Simulation summary

Within DFT-PBE, O substituting for N in rock-salt HfN (Fm-3m) (1 in 27) is found to have an electronic DOS in a window of about ±0.4 eV centered on the Fermi energy of 0.298 states/eV per atom. Within DFT-PBEsol, neutral antisite Ga on the In sublattice in tetragonal InGaAl₂N₄ (P4̄2m, No. 111) (32-atom host supercell, chemical potentials taken from the elemental phases) is found to have a ΔE<sub>f</sub> of -1.46 eV.